Formula  System  Functional  Remark  Adsorption energy, defined as E(adsorbate/surface) − E(surface) − E(free adsorbate) [eV]
Ti(OMe)4 adsorbed on Si(100)-(2×1), with one H on each dimer atom  molecular adsorption, coverage 0.85 nm⁻²  rev-vdW-DF2//r2SCAN+rVV10  not checked against measurements; counts from the monomer, though the vapour can be largely dimers  -0.48
CF₂ adsorbed on the α-quartz SiO₂ (0001) surface (9.7 geminal silanols nm⁻²)  molecular adsorption, coverage 0.70 nm⁻²  rev-vdW-DF2//r2SCAN+rVV10  the same calculation in r2SCAN+rVV10 missed its lab check; at best metastable, as a reacted form is lower in r2SCAN+rVV10  -0.31